According to r²SCAN, hexagonal Ag₃La₅ (#193) has a La 5d projected DOS at the Fermi level (states/eV per La atom) of 1.34, a La 4f projected DOS at the Fermi level (states/eV per La atom) of 0.14 and an Ag 4d projected DOS at the Fermi level (states/eV per Ag atom) of 0.071. According to r²SCAN, orthorhombic Co₃Mn₂Zn₃ (#47) has a Mn 3d projected DOS at the Fermi level (states/eV per Mn atom) of 0.24, a Co 3d projected DOS at the Fermi level (states/eV per Co atom) of 0.31 and a Zn 3d projected DOS at the Fermi level (states/eV per Zn atom) of 0.008. According to r2SCAN+rVV10, Sr2Au4SnSb3 (P-4m2) has a Sr 4d projected DOS at the Fermi level (states/eV per Sr atom) of 0.23, an Au 5d projected DOS at the Fermi level (states/eV per Au atom) of 0.12, a Sn 5s projected DOS at the Fermi level (states/eV per Sn atom) of 0.065, a Sn 5p projected DOS at the Fermi level (states/eV per Sn atom) of 0.50, a Sb 5s projected DOS at the Fermi level (states/eV per Sb atom) of 0.026 and a Sb 5p projected DOS at the Fermi level (states/eV per Sb atom) of 0.46. At the r²SCAN level, FeGe2 (I4/mcm) shows a Fe 3d projected DOS at the Fermi level (states/eV per Fe atom) of 0.23, a Ge 4s projected DOS at the Fermi level (states/eV per Ge atom) of 0.032 and a Ge 4p projected DOS at the Fermi level (states/eV per Ge atom) of 0.069.